* amorphous SiO2 with 4.1 Si-CH3 per nm², etch step (*O)3Si(CH3) + HF(g) + H2O(g) → (*O)3SiF + CH4(g) + H2O(g) (HF replacing CH3, with H2O as the proton's relay), at the Si that starts bonded to O at 1.61, O at 1.64, O at 1.66 and C at 1.84 Å, whose 1.84 Å bond breaks, 1.45 nm² cell: HSE06-D3(BJ)//r²SCAN+rVV10 (remark: not checked against measurements; one patch of a glass that a learned potential made; one site of one small amorphous model) co-adsorption energy of both molecules before reaction (negative if bound) -0.90 eV
* β-Si3N4(0001) with 6.0 NH2 and 6.0 NH per nm², etch step (*N)2(*NH)SiCl + HF(g) + H2O(g) → (*N)2(*NH)SiF + HCl(g) + H2O(g) (HF replacing Cl, with H2O as the proton's relay), 1.50 nm² cell: HSE06-D3(BJ)//r²SCAN+rVV10 with a CCSD(T) cluster correction (remark: not checked against measurements) co-adsorption energy of both molecules before reaction (negative if bound) -1.00 eV, reaction energy (from the separated reactants to the separated products) -0.50 eV, reaction energy (from the separated reactants to the adsorbed products, before desorption) -1.17 eV, desorption energy of both gaseous products 0.67 eV